When the activated complex through which MoH(O)2F and SiH4 exchange ligands in the gas phase to form MoH2(O)2 and SiH3F (singlet-state reaction) is calculated with ωB97X-D3(BJ), the modulus of the imaginary frequency ω‡ is 320 cm-1, the r(Mo–Si) for the extra bond linking the two reactants is 2.99 Å, the Mayer bond order (MBO) of the additional Mo–Si bond linking the reactants is 0.23 and the total Hirshfeld charge of the reactant 1 fragment is -0.05 e.

We ran RPBE//r2SCAN+rVV10 on the etch step *OH + *OH → *O + H2O(g) (H2O forming from OH and a neighbouring OH; once the site has reacted with 2 HBr) on bare wurtzite ZnO(10-10) (1.34 nm² cell) (remark: not checked against measurements; includes a rearrangement after desorption) and found that its desorption energy E_des of the volatile product is 0.63 eV.

We ran DFT-r2SCAN on cubic zinc blende ZnO with S replacing 2.08% of the anions (Zn48O47S periodic cell, no epitaxial constraint, relaxed lattice) (remark: not checked against measurements) and found that its a is 4.569 Å.

We ran DD-r2SCAN on Pt_Zr in monoclinic zirconium dioxide (P2_1/c) (spin state with total moment 0 μB for defect charge 0 and 1 μB for defect charge -1) (remark: one charge is never the lowest (negative U); such barriers missed their lab check, and real ones can be far lower) and found that its Marcus electron-capture barrier, q = 0 is 0.13 eV.

We ran DFT-PBEsol on Co_2 cluster on the clean GaN(10-10) surface (lowest-energy isomer identified, without surface reaction) (remark: the same calculation in r2SCAN+rVV10 missed its lab check; the intact adatom is only metastable) and found that its Eb/n relative to isolated adatoms (positive = attractive) is 0.70 eV and its dissociation energy for loss of one atom as an isolated adatom is 1.39 eV.

When As_O in β-gallium(III) oxide (-1 charged defect at the triply coordinated O position with two Ga neighbors on tetrahedral sites, As shifts off-site during optimization) is calculated with HSE06 (partly with r2SCAN force constants) + T-matrix (remark: not checked against measurements; the defect's scattering is probably a little low; a charged defect's resonance can depend on the cell's size), the lowest resonant phonon-scattering frequency, sharp or broad, from the scattering phase shifts is 2.5 THz.

When the aqueous cleavage of the Si-N bond of Si(OH)3-N(SiH3)2 (a cluster model of silicon nitride) by water (helped by acetic acid) (3 further explicit waters, etchant at 1 mol/L, associative path) is calculated with ωB97M-V/SMD//B3LYP-D4 (remark: this method missed its lab check; ωB97M-V's Si-N barriers are far below those from measured etch rates), the ΔG‡ at 25 °C (maximum rise in G from the reactants or any prior minimum) is 76.9 kJ mol⁻¹, the per-bond log10 TST rate (rate in s⁻¹) for 1 M etchant at T = 25 °C is -0.7 and the log_10 of the per-bond second-order Eyring rate constant (M⁻¹ s⁻¹) at 25 °C in the dilute limit is -0.7.

We ran DFT-r2SCAN on B-doped InGaZnO₄ (R3m, 6.25% of Zn sites, 7.7×10²⁰ cm⁻³) (periodically doped crystal, Ga and Zn segregated by layer, neutral dopants in a C_s configuration, cell held at the pristine r2SCAN size and shape, no spin-orbit interaction) (remark: not checked against measurements; another form is close in energy, and other methods may prefer it) and found that its EF − EC is 0.994 eV.